Calculated properties

Task: estimate the DFT (PBEsol) result for MnGaSn (I4/mmm) (spins ferromagnetic).
Answer: heat of formation -0.06 eV/atom